{"formula": "monoclinic Zn", "sg": "C2/m, #12", "xc": "r²SCAN", "shortest Zn–Zn distance [Å]": 2.58}
{"formula": "Y12Rh6In", "sg": "Im-3", "xc": "r²SCAN", "shortest Rh–Rh distance [Å]": 2.50, "Y–Rh nearest-neighbor distance [Å]": 2.67, "Y–In nearest-neighbor distance [Å]": 3.53}
{"formula": "hexagonal Mn5Si3", "xc": "r²SCAN", "shortest Mn–Mn distance [Å]": 2.41, "Mn–Si nearest-neighbor distance [Å]": 2.43}
{"formula": "orthorhombic Sn3Ca7N2", "sg": "Cmmm, #65", "xc": "r²SCAN", "Ca–N nearest-neighbor distance [Å]": 2.27, "shortest Sn–Sn distance [Å]": 3.13, "Ca–Sn nearest-neighbor distance [Å]": 3.33}
{"formula": "orthorhombic In3PdBa", "sg": "Cmcm, #63", "xc": "r²SCAN", "Pd–In nearest-neighbor distance [Å]": 2.69, "Ba–In nearest-neighbor distance [Å]": 3.55}
{"formula": "tetragonal ZnRh3La2P4", "sg": "P-4m2, #115", "xc": "r²SCAN", "Rh–P nearest-neighbor distance [Å]": 2.36, "Zn–P nearest-neighbor distance [Å]": 2.51, "La–P nearest-neighbor distance [Å]": 3.15}
{"formula": "Sc2RhPtAl4", "sg": "Amm2", "xc": "r²SCAN", "Rh–Al nearest-neighbor distance [Å]": 2.50, "Pt–Al nearest-neighbor distance [Å]": 2.52, "Sc–Rh nearest-neighbor distance [Å]": 2.67, "Sc–Pt nearest-neighbor distance [Å]": 2.72}
{"formula": "orthorhombic SnSr2GeSe5", "sg": "Cmc21, #36", "xc": "r2SCAN+rVV10", "Ge–Se nearest-neighbor distance [Å]": 2.36, "Sn–Se nearest-neighbor distance [Å]": 2.69, "Sr–Se nearest-neighbor distance [Å]": 3.09}
{"formula": "orthorhombic Ga5Ba6", "sg": "Immm, #71", "xc": "r²SCAN", "Ba–Ga nearest-neighbor distance [Å]": 3.48}
{"formula": "tetragonal Bi2AgCa", "sg": "P4/nmm, #129", "xc": "r2SCAN+rVV10", "Ag–Bi nearest-neighbor distance [Å]": 2.94, "shortest Bi–Bi distance [Å]": 3.25, "Ca–Bi nearest-neighbor distance [Å]": 3.31}
{"formula": "monoclinic CuBi2CaBa2F14", "sg": "C2/c, #15", "xc": "r2SCAN+U", "Cu–F nearest-neighbor distance [Å]": 1.89, "Bi–F nearest-neighbor distance [Å]": 2.18, "Ca–F nearest-neighbor distance [Å]": 2.23, "Ba–F nearest-neighbor distance [Å]": 2.59}
{"formula": "orthorhombic Pt14PdSb", "sg": "Cmmm, #65", "xc": "r²SCAN", "shortest Pt–Pt distance [Å]": 2.71, "Pd–Sb nearest-neighbor distance [Å]": 2.73}